Calculated properties

Formula, Space group, Method, Average volume per atom [Å³/atom]
trigonal ordered AlP₀.₅Sb₀.₅, "P3m1, trigonal", TM, 24